At the DD-PBE0 on HSE06 geometries level, a nitrogen–silicon defect pair (N_O–Si_Zr) in monoclinic ZrO2 (charge 0, spin 1/2, on the O site with 4 Zr at a mean 2.21 Å, about C1 symmetry, nucleus: Zr with 6 O at 2.00 to 2.27 Å and 1 N at 2.86 Å, 2.86 Å from the atom with the most spin) (remark: this charge is never the stable one; the isotropic part is numerically unsure by about 3 MHz; the isotropic part lacks core polarization) shows an isotropic component of the ⁹¹Zr hyperfine tensor of -0.48 MHz. According to PBEsol on HSE06 geometries, an aluminum–aluminum defect pair (Al_Hf–Al_Hf) in ordered Hf0.5Zr0.5O2 in Pc (polar orthorhombic phase, Hf and Zr in alternate (001) planes, charge -1, spin 1/2, about C1 symmetry, nucleus: Zr with 7 O at 2.05 to 2.35 Å, 3.52 Å from the atom with the most spin) (remark: this charge is never the stable one; the isotropic part is numerically unsure by about 3 MHz; the isotropic part lacks core polarization) has an isotropic component of the ⁹¹Zr hyperfine tensor of 3.17 MHz.